Calculated properties

An O atom (bonded to 2 In, 1 Ga and 1 Zn; 3.17 Å from the defect) at an O vacancy holding one H (charge +1; as H on metal; the missing O was bonded to 2 In and 2 Zn; nearest metals In at 1.9 Å, Zn at 2.5 Å, In at 2.6 Å, Zn at 3.0 Å and Zn at 3.4 Å) in a-InGaZnO (In:Ga:Zn = 1:1:2) was studied in HSE06 on r²SCAN geometries (remark: such values missed their lab check; a learned potential made the glass), where its ¹⁷O NMR quadrupolar coupling parameter C_Q equals 4.22 MHz.
Within transition-state theory on ωB97M(2)//PBE0-D3(BJ), the gas-phase reaction In(NEt2)3 + H2O → In(NEt2)2(OH) + HNEt2 (remark: not checked against measurements; the saddle lies below the separated products; the reactants first form a complex; the barrier from the reactants' complex may be much higher) is found to have a log10 of the pseudo-first-order rate coefficient (s⁻¹) at 200 °C under 100 Pa of the co-reactant of 6.7, a log10 of the pseudo-first-order rate coefficient (s⁻¹) at 300 °C under 100 Pa of the co-reactant of 5.8 and a log10 of the pseudo-first-order rate coefficient (s⁻¹) at 400 °C under 100 Pa of the co-reactant of 5.2.
the homogeneous gas-phase reaction of the Al(N(CH3)2)3 precursor with SiH4 (silylated product Al(N(CH3)2)2(SiH3), byproduct HN(CH3)2) was studied in r²SCAN-D4//ωB97X-D3(BJ) (remark: not checked against measurements), where its heat of reaction ΔH at 298 K equals 72.9 kJ mol⁻¹.
Within optB88-vdW//rev-vdW-DF2, atomic Br adsorbed on Al/Sc-terminated Al3Sc(111) precovered with 13.8 Al per nm² (in-plane cell area 1.16 nm²) (remark: the same calculation in rev-vdW-DF2 missed its lab check on clean surfaces) is found to have an E_ads (negative if bound) of -3.20 eV and an adsorption energy penalty vs. the clean surface (positive = weaker binding) of 0.36 eV.
An In atom (bonded to 6 O at 2.11 to 2.33 Å) in a-InGaZnO (In:Ga:Zn = 3:1:1) (non-defective cell, melt-quench realization 1) was studied in r2SCAN meta-GGA (remark: such values missed their lab check, which had only other elements; a learned potential made the glass), where its ¹¹⁵In C_Q equals -193 MHz and its electric field gradient asymmetry parameter equals 0.37.
the surface reaction SiI2* → SiI* + I* on the Si-terminated PtSi(011) surface (axes b < a < c) was studied in r²SCAN+rVV10//rev-vdW-DF2 (remark: not checked against measurements), where its reaction energy with each species adsorbed separately equals -0.65 eV.
Within r2SCAN meta-GGA, a Rh-for-Hf substitution in monoclinic HfO2 (P21/c, no. 14) (total spin moment of 1 μB in the -2 charge state and 0 μB in the -3 charge state, with a metastable structure in the -2 charge state) (remark: such values missed their lab check) is found to have a relaxation energy in charge state -2, from the equilibrium geometry of charge state -3 of 0.88 eV, an electron–phonon coupling strength (Huang–Rhys factor) in charge state -2, from the geometry of charge state -3 of 27, an effective phonon energy ħΩ in charge state -2, along the -2/-3 configuration coordinate of 26 meV, a relaxation energy in charge state -3, from the equilibrium geometry of charge state -2 of 0.86 eV, an electron–phonon coupling strength (Huang–Rhys factor) in charge state -3, from the geometry of charge state -2 of 25 and an effective phonon energy ħΩ in charge state -3, along the -2/-3 configuration coordinate of 26 meV.
Within HSE06 (partly with r²SCAN force constants) + T-matrix and Boltzmann transport, Mn on Si's site in 4H-SiC (P63mc) (4H polytype, quasi-cubic (k) Si site, charge +1, 2 unpaired electrons, no free-carrier scattering, averaged over directions) (remark: the same calculation in r2SCAN missed its lab check on dopants that give free carriers; the defect's scattering is probably a little low; leaves out scattering by the defect's spin or reorientation; from a small supercell, whose images affect the defect strongly) is found to have a lattice thermal conductivity κ_L (300 K, 1e17 defects/cm³) of 471 W/(m·K), a k_L (300 K, defect conc. 1e18 cm⁻³) of 462 W/(m·K), a lattice thermal conductivity at 300 K for a defect concentration of 1 × 10¹⁹ cm⁻³ of 401 W/(m·K), a lattice thermal conductivity at 300 K for a defect concentration of 1 × 10²⁰ cm⁻³ of 245 W/(m·K) and a lattice thermal conductivity at 300 K for a defect concentration of 1 × 10²¹ cm⁻³ of 109 W/(m·K).
interstitial Y in amorphous SiO2 (charge state q = +1, arithmetic mean over cells) was studied in DD-PBE0 on r²SCAN geometries (remark: the same calculation in r2SCAN missed its lab check; a learned potential made the glass; a lower path may be missing), where its barrier to diffuse 10 Å from its lowest-energy site equals 3.78 eV.
Within ωB97X-D3(BJ), gaseous Mo(NtBu)F2 (name: (tert-butylimido)difluoromolybdenum) is found to have a Hirshfeld charge q(Mo) of 0.75 e, a net charge on the tert-butylimido ligand from Hirshfeld population analysis of -0.12 e, a Hirshfeld charge on each F atom of -0.31 e, an unpaired spin population on molybdenum from Hirshfeld analysis of 1.94, an integrated Hirshfeld spin density on the tert-butylimido ligand of -0.09 and a Hirshfeld ρ_s per F atom of 0.07.
Within r²SCAN+rVV10//rev-vdW-DF2, adsorbed CH3C on Mo(110) (remark: the same calculation in rev-vdW-DF2 missed its lab check) is found to have a ΔE_form (ref. CH4(g) and H2(g)) of 0.79 eV.
Within ωB97M-V//ωB97X-D3(BJ), the gas-phase dissociation BMe(NMe2)⁺ → B(NMe2) + CH3⁺ (remark: not checked against measurements) is found to have a 0 K dissociation energy of 7.02 eV.
A Si-for-Zn substitution next to a N-for-O substitution in zincite (ZnO) (charge state +1) was studied in r2SCAN meta-GGA (remark: such values missed their lab check, which had only other elements), where its Zn 2p ΔBE (initial state, defective minus perfect crystal, 3-atom average at 2.5 Å from the defect center) equals 0.36 eV, its initial-state shift in Zn 2p core-electron binding energy (ΔCEBE) from its perfect-crystal value, for a single atom 3.0 Å from the defect center equals 0.68 eV, its Zn 2p ΔBE (initial state, defective minus perfect crystal, 2-atom average at 3.3 Å from the defect center) equals 0.73 eV, its initial-state shift in Zn 2p core-electron binding energy (ΔCEBE) from its perfect-crystal value, for a single atom 3.4 Å from the defect center equals 0.70 eV, its Zn 2p ΔBE (initial state, defective minus perfect crystal, 2-atom average at 3.8 Å from the defect center) equals 0.71 eV and its initial-state shift in Zn 2p core-electron binding energy (ΔCEBE) from its perfect-crystal value, for a single atom 4.0 Å from the defect center equals 0.71 eV.
Within r2SCAN meta-GGA, a substitutional H on an O site in amorphous gallium zinc oxide (Ga/Zn = 5/1) (remark: a learned potential made the glass; not checked against measurements) is found to have a standard deviation over sites of the reaction energy per H for filling the vacancy from H2 gas, charge state 0 empty and +1 filled, Fermi level at the CBM of 0.45 eV and a standard deviation over sites of the reaction energy per H for filling the vacancy from H2 gas, charge state +2 empty and +1 filled, Fermi level at the CBM of 0.62 eV.
Within r²SCAN+rVV10//PBE0-D3(BJ), the gas-phase reaction Rh(EtCp)(cod) → RhH(cod) + cyclo[C(CHCH3)CHCHCHCH] (cod: 1,5-cyclooctadiene) (remark: the same calculation in ωB97M-V missed its lab check on main-group barriers; the saddle lies below the separated products) is found to have a transition-state enthalpy relative to reactants at 298 K, one step of 304.9 kJ mol⁻¹.
Within r²SCAN on HSE06 geometries, Cl on O's site in monoclinic ZrO2 (P21/c) (charge +2, spin 1/2, on the O site with 3 Zr at a mean 2.09 Å, about C1 symmetry, nucleus: Zr with 6 O at 2.02 to 2.33 Å and 1 Cl at 2.45 Å, 2.33 Å from the atom with the most spin) (remark: this charge is never the stable one; the sign means little, as η is near 1) is found to have a ⁹¹Zr quadrupole coupling constant C_Q of 29.2 MHz.
Within r²SCAN + Boltzmann transport with a constant mean free path, Y6Pt13Ga4 (Im-3m, no. 229) (r2SCAN-optimized geometry) (remark: this method missed its lab check; the mean Hall coefficient's sign depends on the scattering that is assumed; the bands' parts of the mean Hall coefficient nearly cancel, so unequal scattering could change even its sign) is found to have an ordinary R_H at 295 K (low-field limit, negative if electron-like) of 1.22 ×10⁻¹⁰ m³/C.
Within r2SCAN meta-GGA, S on N's site next to a vacancy of N in beta-Si3N4 (P63/m) (in the lowest form on its migration path) (remark: a rival form or path lies close; not checked against measurements) is found to have a lowest eigenvalue of the elastic dipole tensor in charge state +2, with the Fermi level at the VBM (positive for lattice expansion) of 11.4 eV, a middle of the three eigenvalues of the elastic dipole P, charge state q = +2, Fermi level pinned at the VBM, P > 0 for expansion of 13.3 eV and a P_1 in the +2 charge state for E_F = E_v (elastic dipole principal values ordered P_1 ≥ P_2 ≥ P_3, positive for dilatation of the crystal) of 22.9 eV.
Within ωB97M-V/SMD//B3LYP-D4 with 12 explicit outer waters, the reaction of [Ni(H2O)6]²⁺ with C2H4N4 in water to give [Ni(C2H4N4)(H2O)5]²⁺ and H2O (ligand, in any protonation state: 3-amino-1,2,4-triazole) (remark: this method missed its lab check; the method's mean absolute error on like measurements is 1.8 log units) is found to have a lg K for complex formation at 25 °C of 5.6 and a standard Gibbs energy of reaction (Δ_rG°) at 25 °C of -32.0 kJ mol⁻¹.
Within HSE06 ΔSCF on r²SCAN+rVV10 geometries, a surface Al atom (bonded to 3 O, and to Cl of the adsorbate; 0.5 Å above the adsorbate-free surface's top heavy atom) beside reacted GeCl4 (split into Cl3Ge (on Al and O) and Cl (on Al)) on bare α-Al2O3 (0001) substrate (adsorbed at a surface density of 0.73 × 10¹⁴ per cm²) (remark: its lab check passed, but had no case like this; its calibration, in a metal, may not carry over; other products may be lower) is found to have a binding energy E_b of the aluminum 2p3/2 level with respect to the vacuum level of the surface without adsorbates (calibrated to one measured line) of 77.77 eV.
the reaction Ru(dmbd)(CO)3* → Ru(CO)3* + dmbd* on Ru/Si-terminated CsCl-type RuSi(110) (dmbd: 2,3-dimethylbutadiene) was studied in harmonic transition-state theory on r²SCAN+rVV10//rev-vdW-DF2 (remark: the same calculation in rev-vdW-DF2 missed its lab check on barriers; the path may rise further; only an estimate, as no saddle converged), where its decadic logarithm of the forward rate coefficient in s⁻¹ at 200 °C equals 5.8, its decadic logarithm of the forward rate coefficient in s⁻¹ at 300 °C equals 6.9, its decadic logarithm of the forward rate coefficient in s⁻¹ at 400 °C equals 7.6, its log10 of the site-normalized backward rate constant in s⁻¹ at unit coverages, 300 °C equals -7.5 and its log10 of the reactive uptake coefficient per gas-surface collision at T = 300 °C equals -2.2.
Within r²SCAN with semicore states, a Ga atom (bonded to 4 O at 1.81 to 1.95 Å) in melt-quenched amorphous InGaZnO4 (quench rate 3 K/ps) (non-defective cell, melt-quench realization 3) (remark: such values missed their lab check; a learned potential made the glass) is found to have a ⁷¹Ga quadrupole coupling C_Q (eQV_zz/h) of 18.7 MHz.
perovskite SrTiO3 with 3 Ba for Sr in 4 formula units (lowest arrangement found, (001) film at +2% biaxial strain, space group Pmm2) was studied in HSE06 on r²SCAN+rVV10 geometries (remark: not checked against measurements; for one orientation of the dopants), where its calculated band-gap energy equals 3.79 eV.
Within LAK on r²SCAN geometries, a Ga atom (bonded to 4 O; 3.35 Å from the defect) at interstitial H (charge -1; as H on metal; nearest metals Ga at 1.5 Å, Ga at 2.8 Å, Ga at 3.1 Å, Ga at 3.3 Å and In at 3.4 Å) in non-crystalline In-Ga oxide of metal composition In:Ga = 1:5 (remark: such values missed their lab check; a learned potential made the glass; usually not the lowest form at this charge) is found to have a ⁷¹Ga quadrupole coupling C_Q (eQV_zz/h) of -18.2 MHz.